Calculated properties

According to PBEsol ΔSCF on HSE06 geometries, a Si atom (bonded to 3 O at 1.59 to 1.62 Å and 1 Cl at 2.14 Å; bonded to the added Cl; 0.3 Å into the amorphous SiO2 from the interface) at an O vacancy with added Cl (charge +1; 0.6 Å into the amorphous InGaZnO4 from the interface) in a stack of amorphous InGaZnO₄ capped with amorphous SiO₂ (remark: atoms' shifts narrowly missed their lab check; one small model of the interface; includes a wider rearrangement of the stack; the frozen core made Si's shifts 12% too large in test molecules) has a Si 2p core-level shift with respect to the mean binding energy in the interior of a-SiO₂ without the defect of -0.01 eV, an initial-state Si 2p CLS vs. the mean line of the defect-free a-SiO₂ interior of 0.63 eV and a Si 2p binding energy shift arising from final-state effects, relative to the average line inside the amorphous SiO₂ in the absence of the defect of -0.64 eV. According to optB88-vdW//rev-vdW-DF2, the elementary step cyclo[CCCHCHCH]* ⟶ CHCHCHCC* on the Si-terminated (101̄2) facet of NbSi₂ (remark: the same calculation in rev-vdW-DF2 missed its lab check; the surface itself rearranges) has an activation energy from the adsorbed reactant of 1.74 eV. At the PBEsol on HSE06 geometries level, a substitutional P impurity at the Si site complexed with a Si vacancy defect in 4H-SiC (P6₃mc) (4H polytype, charge 0, spin 3/2, on the hexagonal site of Si and the quasi-cubic site of Si, about Cs symmetry, nucleus: C with 3 Si at 1.83 to 1.84 Å, with the most spin) shows an isotropic ¹³C hyperfine coupling constant of 33.0 MHz, an axial component b of the carbon-13 hyperfine tensor (A∥ = a + 2b) of 17.2 MHz and a local spin population from Voronoi analysis of 0.614 electrons. At the scalar-relativistic PBE0 level, an isolated pair of neutral Si and Mn atoms (lowest electronic state found, relative to the separate atoms) (remark: not checked against measurements) shows an interaction energy ΔE_int at 0.45 Å of 976.5 eV, an interaction energy ΔE_int at 0.5 Å of 723.7 eV, an interaction energy ΔE_int at 0.6 Å of 424.9 eV, an interaction energy ΔE_int at 0.7 Å of 265.0 eV, an interaction energy ΔE_int at 0.8 Å of 163.4 eV and an interaction energy ΔE_int at 0.9 Å of 98.79 eV. At the LAK on r2SCAN geometries level, an O atom (neighbours Ga at 1.83 Å (which has 3 O), Ga at 1.84 Å (4 O), Zn at 2.00 Å (4 O); 3.09 Å from the defect) at an O vacancy (charge +1; the missing O was bonded to 2 Ga and 1 Zn; nearest metals Ga at 1.8 Å, Ga at 1.9 Å, Zn at 2.6 Å, Ga at 3.5 Å and Ga at 3.8 Å) in gallium zinc oxide (amorphous, 1 Ga per 1 Zn) (remark: a learned potential made the glass; this form is never the stable one in HSE06) shows an atomic s spin population ρ_s in the PAW sphere of 0.003 electrons and an on-site p spin magnetisation within the PAW radius of 0.044 electrons. At the r2SCAN+rVV10 level, HfO₂ in the tetragonal P42/nmc phase with 3.12% indium and 3.12% niobium substitution on the cation sublattice (stress-free, one quasi-random Hf30InNbO64 cell) (remark: this method missed its lab check; functionals disagree widely) shows a tr(ε^S)/3 (static, relative) of 85.8, a smallest principal component of the clamped static dielectric tensor of 17.0, a middle eigenvalue of the static dielectric tensor at fixed strain of 113.5 and a largest principal static ε_r at constant strain of 126.9. According to LAK on r2SCAN geometries, a Zn atom (bonded to 4 O; 2.82 Å from the defect) at interstitial H (charge +1; as a hydroxyl; nearest metals In at 2.6 Å, In at 2.7 Å, Zn at 2.8 Å, Zn at 3.0 Å and In at 3.1 Å) in low-density amorphous structure of InGaZnO₄ at 5.53 grams per cubic centimetre (remark: such values missed their lab check; a learned potential made the glass) has a ⁶⁷Zn quadrupolar coupling constant C_Q of 20.4 MHz. According to B2GP-PLYP-D3(BJ)//ωB97X-D3(BJ), the gas-phase dissociative ionization e⁻ + 2-C5F8 → CF3CCCF2 + CF3⁺ + 2 e⁻ (parent molecule: octafluoro-2-pentyne) (remark: this method's mean absolute error is over its lab check's limit) has a thermodynamic threshold energy at 0 K of 12.63 eV. According to RPBE, the Y adatom on Al/Y-terminated C15 Al2Y(110) (ideal cut, lowest-energy termination) (remark: the same calculation in r2SCAN missed its lab check on pure metals' adatoms; its lowest form is Y on Al's site plus Al adatom; uses lower magnetic states in which it wasn't relaxed; this ideal face wouldn't be stable in equilibrium) has a diffusion barrier E_m along [1̄10] of 1.61 eV, a total activation energy of diffusion (E_form + E_mig) in the [1̄10] direction, stoichiometric crystal at 300 °C of 1.96 eV and a hopping barrier along [1̄10] measured from the deepest metastable state on the hop path of 1.28 eV. At the r2SCAN+rVV10 level, the etch step H2O2(g) → H2O (near the surface, with no covalent bond to it) + O (on its neighbour Si and the site's own Si), with the surface's Si-Si (the named bond) parted (the first reaction of H2O2 near the Si-Si back bond of (*Si)3SiH) on Si(111) with every top Si atom bearing a single H (1.15 nm² cell) (remark: this method missed its lab check on barriers; a structure isn't fully relaxed; another bond may react more easily) shows an energy barrier from the adsorbed state of 0.98 eV, an energy of the transition state relative to the isolated reactants of 0.77 eV, a reverse reaction barrier of 5.34 eV and a maximum energy climb along the reaction path, from any state to a later one of 0.98 eV. According to B2GP-PLYP-D3(BJ)//ωB97X-D3(BJ), gaseous IrF6⁻ (triplet, anion of: iridium hexafluoride) (remark: the singlet is spin-contaminated, so the true gap is probably about twice this) has a relative electronic energy of the singlet (triplet = 0) of 0.32 eV. At the r2SCAN + a Boltzmann size-effect model level, Nb₂AlC MAX phase (P6₃/mmc) ((10-10) top surface, current along [-12-10], single crystal with fully diffuse surfaces) (remark: not checked against measurements; its bulk resistivity comes from a calculation that missed its lab check) shows a resistivity of a 5 nm wide square wire at 295 K of 25.5 μΩ-cm, a resistivity of a 10 nm wide square wire at 295 K of 18.7 μΩ-cm and a resistivity of a 20 nm wide square wire at 295 K of 15.2 μΩ-cm.